[r²SCAN+rVV10] bare TiSi2 (001) substrate (C54 phase), surface Ti atom (bonded to H and 8 Si, and to Si of the adsorbate; 0.1 Å above the adsorbate-free surface's top heavy atom) beside intact adsorbed SiH3(NiPr2), adsorption density 0.64 nm⁻² (remark: the thin slab distorts; the surface is metastable, as it has a lower form; a bond of the surface opens): internuclear distance of the titanium-hydrogen bond = 1.84 Å, shortest Ti-Si bond distance = 2.60 Å, longest Ti–Si bond = 2.85 Å, Ti(surface)-Si(adsorbate) bond distance = 2.62 Å